First-principles data

Formula & System & Theory & Remark & Energy barrier from the adsorbed reactants to the transition state [eV] & Energy of the transition state with respect to the infinitely separated reactants [eV] & Reverse barrier height [eV] \\
\hline
(101) surface of α-cristobalite SiO₂ with a single-silanol density of 4.9 nm⁻² & etch step (*O)3SiF + HF(g) → (*O)2SiF2 + *OH (HF breaking the Si-O back bond; biaxially strained by -2%), simulation cell of 1.57 nm² & HSE06-D3(BJ)//r2SCAN+rVV10 & r2SCAN+rVV10 missed its lab check on barriers; a lower path may exist & 1.73 & 1.10 & 0.84 \\